First-principles data

gas-phase protolysis Pt(CH3)3Cp + CH3C(O)OH → Pt(CH3C(O)O)(CH3)2Cp + CH4 | ωB97X-D3(BJ) | r_Pt–O (new bond in product 1): 2.03 Å | Mayer bond order of the first product's new platinum–oxygen bond: 0.65 | charge on Pt in the first product from Hirshfeld population analysis: 0.56 e | r_H–C (new bond in product 2): 1.10 Å | Mayer bond order between the newly bonded H and C atoms in the second product: 1.00